Mo(110) slab with a p(2×1) array of O adatoms in threefold-coordinated hollows (½ monolayer), surface Mo atom (bonded to O and 10 Mo, and to Cl of the adsorbate; 1.1 Å below the adsorbate-free surface's top heavy atom; one of 4 alike) beside the adsorbed product of the step TiCl4 → TiCl3* + Cl*, adsorption density 0.89 nm⁻² by r2SCAN on r2SCAN+rVV10 geometries (remark: the product may have lower forms) → Mo Bader charge (ground state) 0.35 e, Bader charge on core-ionised Mo, counting the hole's positive charge -0.09 e, range (max − min) of Mo 3d5/2 shifts over like atoms in the initial-state approximation 0.35 eV